{"formula": "Pb3Se4", "sg": "Pbam", "xc": "LDA", "remark": "doubtful: it includes the strain energy of another functional's geometry", "heat of formation [eV atom⁻¹]": -0.27}
{"formula": "orthorhombic InGaAl2Sb4", "sg": "Amm2", "xc": "r2SCAN", "lowest Γ-point phonon frequency excluding acoustic modes (imaginary reported as negative) [cm-1]": 38.02, "orientation-averaged phonon thermal conductivity at 300 K [W/(m·K)]": 19.63, "direction-averaged lattice contribution to the thermal conductivity at 300 K with every element isotopically pure [W/(m·K)]": 19.86}